{"formula": "free-standing rutile (P42/mnm) TiO2(110) slab with 6 cation layers", "case": "2×1 in-plane supercell, bare slab, 1 Sr replacing Ti plus 1 O vacancy in a 38 Å² cell, dopants in the film's middle layers", "xc": "PBEsol on r2SCAN+rVV10 geometries", "remark": "not checked against measurements", "solution energy (taking up rock-salt SrO and giving off rutile TiO2) [eV per Sr]": 0.856, "magnitude of the doping-induced change in the vacuum-level step [eV]": 0.47}